DFT results

SnIn2CaN4 [Pmn21] / DFT-r2SCAN / shear modulus of elasticity 46 GPa / Young modulus 123 GPa
Mo6ThSe2S6 [P-1] / DFT-r2SCAN / shear modulus of elasticity 56 GPa / Young modulus 142 GPa
Au7Rb3 [Cmmm] / DFT-r2SCAN / bulk resistivity at room temperature 35.2 micro-ohm cm
PaAuGe [Pnma] / DFT-r2SCAN / V/N 20.9 A^3/atom